Simulation summary

Al₃Y₄Zn₃ (Amm2, No. 38) | EV93 | density of states N(E) averaged over approximately EF ± 0.4 eV: 0.698 states/eV per atom